| formula | system | method | remark | solution energy (from the free gas, negative if bound) [eV] |
|---|---|---|---|---|
| organosilicate glass (SiCOH) with two methyl groups to three Si (modelled as Si27C18O45H54) | one Ar atom, at one cell's lowest site, centred 2.71 Å from the nearest atom of the undisturbed glass, closest contact Ar to H 2.83 Å | PBE0-D3(BJ) on r²SCAN+rVV10 geometries | not checked against measurements; the glass is a bond-switching model | -0.12 |